DD-r2SCAN gives the O-vacancy pair (O_As–V_As) in zinc-blende GaAs (space group F-43m) (net magnetization 0 μB (q = 0), 1 μB (q = -1)) (remark: one charge is never the lowest (negative U); the same atoms are lower as another defect) a mass-weighted atomic displacement between the relaxed 0 and -1 charge states of 4.26 amu^½ Å and a largest atom displacement on changing charge state, 0/-1 of 0.43 Å.
RPBE//rev-vdW-DF2 predicts that H2O on ruthenium(10-15) with a Me-amd precoverage of 2.4 per nm² (1.69 nm² cell, Me-amd: N,N'-dimethylacetamidinate) (remark: the same calculation in rev-vdW-DF2 missed its lab check on clean surfaces) has an adsorption energy ΔE_ads (exothermic negative) of 0.07 eV.
r2SCAN gives tetragonal TiAl (space group P4/mmm) (L1_0 structure, equibiaxial tension in the (100) plane, stress-free along the normal) (remark: run without spin, though a magnetic state lies lower at the highest stress) a relative volume change at 0.8% biaxial strain of 0.8 %, a relative volume change at 2% biaxial strain of 1.9 %, a relative volume change at 4% biaxial strain of 3.4 %, a relative volume change at 6% biaxial strain of 5.0 %, a relative volume change at 8% biaxial strain of 6.2 % and a relative volume change at 9% biaxial strain of 6.5 %.
r2SCAN ΔSCF gives the O-H pair (O_P–H_i) in cubic GaP (charge +2, atom: Ga with 1 O at 2.06 Å and 3 P at 2.32 to 2.38 Å, 2.1 Å from the defect) (remark: such values missed their lab check, which had only other elements; one k-point can split like atoms by about 0.3 eV) a Ga 2p BE shift vs. pristine crystal of 1.00 eV, a Ga 2p BE shift due to initial-state effects, relative to the perfect lattice of 0.80 eV and a core-hole screening component of the gallium 2p XPS chemical shift vs. the defect-free crystal of 0.20 eV.
DD-r2SCAN gives N replacing O in orthorhombic HfO2 (space group Pca2_1) (O site in a shell of 3 Hf, mean radius 2.10 Å, charge states +4 and +3 with net moments of 1 μB and 0 μB respectively) (remark: it has rearranged away from the named sites; one charge is never the lowest (negative U)) a transition level ε(4+/3+) measured from the VBM of 1.31 eV and a transition level ε(4+/3+) measured down from the CBM of 5.56 eV.
r2SCAN+rVV10 gives a single Ag adatom on the clean (0001) surface of α-quartz SiO2, reconstructed into siloxane bridges (remark: this method missed its lab check on barriers; the search for paths was incomplete; a saddle lies slightly off the traced path) an activation energy for surface diffusion by hopping, second-lowest-barrier direction of 0.068 eV.
PBEsol on r2SCAN+rVV10 geometries predicts that a ferroelectric Pca2_1 HfO2(111) film sandwiched between Ru(0001) electrodes under short-circuit conditions (6 cation planes thick, hcp Ru strained to fit the film, abrupt single-domain model, polarization counted from cubic fluorite, with 1/2 O removed and 1/2 N added for each outermost cation at its top interface, polarized away from the top interface) (remark: not checked against measurements; includes any change in the interface's reconstruction) has an energy change from the stoichiometric interface (relative to O2 and N2 at 0 K, uncorrected) of 2.06 eV per O replaced.
r2SCAN gives H interstitial near the o-Hf0.5Zr0.5O2(100)/a-Al2O3 interface (3.5 Å from interface 1 in a-Al2O3, bonded to 1 O for q = +1 and to 2 Al for q = -1) (remark: one site in one model; its depth differs with its charge; the same calculation in HSE06 missed its lab check) an effective correlation energy U_eff at charge state 0 of -2.96 eV.
RPBE on r2SCAN+rVV10 geometries gives lone strontium atom on a free-standing one-layer InSe membrane with one missing Se atom in the top face (remark: the same calculation in r2SCAN+rVV10 missed its lab check) a saddle-point energy for passing through, measured from the free-atom limit of -0.99 eV and a relative energy of the pass-through transition state (zero: adatom on pristine sheet) of -0.08 eV.
r2SCAN ΔSCF gives an O atom (neighbours Zn at 1.92 Å (which has 4 O), Zn at 1.94 Å (5 O), In at 2.12 Å (5 O), In at 2.23 Å (6 O)) in amorphous InZnO_x (In/Zn = 1/3) (no defects, quench #7) (remark: not checked against measurements; a learned potential made the glass) a XPS chemical shift ΔEb of the O 1s level relative to its mean in the defect-free film of 0.18 eV.
HSE06 on r2SCAN geometries predicts that a Ga atom (bonded to 4 O; to 5 O without the defect; 3.86 Å from the defect) at interstitial H (charge -1; as a hydroxyl; nearest metals Ga at 2.3 Å, Ga at 2.3 Å, Ga at 2.7 Å, In at 2.8 Å and In at 2.9 Å) in non-crystalline In–Ga–Zn oxide with [In]:[Ga]:[Zn] = 2:3:1 (remark: such values missed their lab check; a learned potential made the glass; metals trap two of the electrons, and in HSE06 such forms are almost never as stable as charge +1) has a quadrupole interaction constant C_Q of the ⁷¹Ga nucleus of 12.6 MHz.
transition-state theory with Eckart tunneling on ωB97M-V//ωB97X-D3(BJ) gives the gas-phase formation of NbClI4 and SiCl3I from NbI5 and SiCl4 via ligand exchange (remark: not checked against measurements) a log10 of the reaction efficiency k/k_coll at 100 °C in the high-pressure limit of -20.0, a log10 of the reaction efficiency k/k_coll at 200 °C in the high-pressure limit of -17.1, a log10 of the reaction efficiency k/k_coll at 300 °C in the high-pressure limit of -15.1 and a log10 of the reaction efficiency k/k_coll at 400 °C in the high-pressure limit of -13.8.
PBEsol ΔSCF on r2SCAN+rVV10 geometries gives a surface O atom (bonded to Ga and In, and to Zr of the adsorbate; 0.4 Å below the adsorbate-free surface's top heavy atom) beside the adsorbed product of the step O-Zr(C5H5)(NMe2)2* + H2O → O-Zr(C5H5)(NMe2)(OH)* + HNMe2 (earlier: ZrCp(NMe2)3 binds at O-H and loses NMe2 as HNMe2) on a-InGaZnO4 (6.9 OH/nm²) (adsorbed at a surface density of 0.86 × 10¹⁴ per cm²) (remark: its lab check passed, but had no case like this; one small patch, and a learned potential made the glass; the surface is metastable, as it has a lower form; the product may have lower forms) an O 1s core-level binding energy (CLBE, from the surface's pre-adsorption vacuum level, aligned to one measured peak) of 534.89 eV and a ΔBE(O 1s) vs. the substrate peak of 0.24 eV.
r2SCAN gives W_Si at the extrinsic Frank partial in cubic Si (space group Fd-3m) (Burgers vector 1/3⟨111⟩, line along ⟨110⟩, fault plane (111), core structure: 5/7 ring, with every atom fourfold, one defect per 15.4 Å of line) (remark: this method missed its lab check) a dislocation binding energy of the defect with charge 0, positive if attractive of 1.52 eV and a dislocation binding energy of the defect with charge -1, positive if attractive of 1.78 eV.
LDA on r2SCAN+rVV10 geometries predicts that a short-circuited TiN(111)/Al0.67Sc0.33N(0001)/TiN(111) capacitor with a wurtzite film and Ti-terminated electrodes (8 cation planes thick, ordered alloy with zigzag chains of the rarer cation, rock-salt TiN strained to fit the film, single domain, with Mg in place of all the outermost cations at its top interface, at the top electrode) (remark: the same calculation in r2SCAN+rVV10 missed its lab check; the electrode is strained by up to 5.6%; an interface reacted; includes any change in the interface's bonding) has a Φn(P away from electrode) − Φn(P toward electrode) of 0.47 eV.
PBEsol on r2SCAN geometries predicts that substitutional V on the Ni site in amorphous Ni50Zr50 (avg. over sites) (remark: not checked against measurements; a learned potential made the glass; only 1 site gave a value; sites were chosen for an easy hop of the host's atom) has an energy gained on bringing a Ni vacancy from far away to a neighbouring site of -0.28 eV and an activation barrier for a jump into an adjacent vacant Ni site of 0.41 eV.
r2SCAN+rVV10 predicts that the removal of one surface atom as SrF2(g) on rearranged form of hydroxylated tetragonal SrTiO3(001), SrO-ended, with OH that bridge two Sr and lattice OH, after replacing 5.0 OH per nm² by F (1.21 nm² cell) (remark: not checked against measurements; an upper bound) has an E_rem, lowest value among the sites found, any ligands sourced from the surface of 4.31 eV.
transition-state theory on HSE06-D3(BJ)//r2SCAN+rVV10 predicts that the reaction PHC(CH3)3* → PC(CH3)3* + H* (decomposition of an adsorbed fragment; the group's H moves to a surface Ge atom that is three or more bonds from its site, and its P atom bonds to a surface Si atom that is two bonds from its site) at the two atoms of one dimer (Si-PHC(CH3)3 and Si-H) on otherwise clean Si0.5Ge0.5(001)-2×1, strained to the lattice of Si (−2.0%) (2.36 nm² cell) (remark: r2SCAN+rVV10 missed its lab check on barriers; may be too high, as neighbouring dimers tilt alike at a saddle; one random arrangement of the alloy) has a log10 of the rate constant in s⁻¹ at 400 °C of 4.3, a log10 of the rate constant in s⁻¹ at 600 °C of 6.2, a log10 of the rate constant in s⁻¹ at 800 °C of 7.5 and a log10 of the rate constant in s⁻¹ at 1000 °C of 8.3.
HSE06 gives the F-Ti pair (F_O–Ti_Hf) in ordered Hf0.5Zr0.5O2 (space group Pc) (polar orthorhombic phase, Hf and Zr in alternate (001) planes, charge +2, spin 1/2, on the O site with 1 Hf and 2 Zr at a mean 2.11 Å, about C1 symmetry, nucleus: F with 2 Zr at 2.11 to 2.24 Å and 1 Ti at 2.44 Å, part of the defect, 2.75 Å from the atom with the most spin) an integrated spin magnetization in the atom's Voronoi volume of -0.002 electrons.
DD-PBE0 on r2SCAN geometries gives an interstitial W in organosilicate glass (SiCOH) with CH2 making up a quarter of the inter-silicon bridges (averaged over cells with only the lowest-energy site of each counted) (remark: not checked against measurements; the glass is a bond-switching model; this method may prefer other sites) a transition level ε(3+/2+) measured from the VBM of 1.42 eV, a transition level ε(2+/+) measured from the VBM of 2.97 eV and a transition level ε(+/0) measured from the VBM of 4.01 eV.
ωB97M-V//r2SCAN+rVV10 gives the etch step (*N)3Si(NH2) + HF(g) + HF(g) → (*N)2SiF(NH2) + *NH + HF(g) (HF breaking the Si-N back bond, with a second HF as the proton's relay) on amorphous Si3N4 with 4.3 NH2 and 4.3 NH per nm² (starting geometry around one Si atom: Si-N bonds of 1.73, 1.73, 1.79 and 1.79 Å, in a cell of 1.16 nm²) (remark: r2SCAN+rVV10 missed its lab check on barriers; a higher saddle may lie on the way; its edge-sharing tetrahedra may be unusually reactive; one patch of a glass that a learned potential made; one site of one small amorphous model; the saddle may be that of another motion; the surface is metastable, as it has a lower form) an activation energy from the adsorbed state of 0.85 eV and an overall activation barrier including product desorption (maximum energy increase from any state to a subsequent one) of 0.85 eV.
r2SCAN+rVV10 on r2SCAN geometries predicts that the recoil ejection of TiO from the surface of initially bare TiN(100), with N replaced by 2 O at 5.6 per nm² (outward normal kick, whole TiO moiety with shared ligands, anchored by 3 Ti-N, 2 Ti-O and 1 O-Ti bonds, Ti 1.77 Å below the highest atom, 0.71 nm² cell, 0 K) (remark: not checked against measurements) has a ΔE for removal of neutral TiO to infinity (all atoms frozen) of 9.57 eV.
binary-encounter-Bethe (BEB) theory on Hartree-Fock orbitals with an ωB97M-V threshold predicts that gaseous Si(vinyl)3 (name: trivinylsilicon) (remark: this method missed its lab check) has a maximum total ionisation cross section by electron impact of 17.8 Å².
LAK on r2SCAN geometries predicts that an In atom (bonded to 6 O; 3.28 Å from the defect) at an O vacancy holding one H (charge +1; as H on metal; the missing O was bonded to 1 In, 1 Ga and 1 Zn; nearest metals Ga at 1.8 Å, Zn at 2.0 Å, In at 2.2 Å, In at 3.3 Å and In at 3.7 Å) in non-crystalline In–Ga–Zn oxide with [In]:[Ga]:[Zn] = 10:1:1 (remark: such values missed their lab check, which had only other elements; a learned potential made the glass; the structure isn't a minimum in HSE06) has a C_Q(¹¹⁵In) of 192 MHz.